With SevenNet-l3i5 (machine-learned potential), we obtain for a neutral O interstitial in tetragonal zirconium(IV) oxide (P42/nmc, No. 137) (24-atom cell, O-rich growth conditions) a defect formation energy of 1.73 eV.